Computed values

With r2SCAN+rVV10, we obtain for the ligand transfer O* + COCl2 → O-COCl* + Cl*, which hands Cl to a top Hf atom (originally bonded to 6 O) on bare monoclinic HfO2(-111) (1.31 nm² cell) a r(Cl–Hf) for the newly formed bond, product of 2.43 Å and a r(C–O) for the newly formed bond, product of 1.28 Å.